{"formula": "scandium zirconium telluride Sc2Zr3Te6", "sg": "P-31m", "case": "(11-20) slab", "xc": "r2SCAN+rVV10", "surface energy γ [J/m^2]": 0.79}